1. hexagonal TaWC2(11-20) surface (space group P-6m2), 7.4 Å thick film: r²SCAN density of states within about 0.2 eV of the Fermi level 0.497 states/eV per atom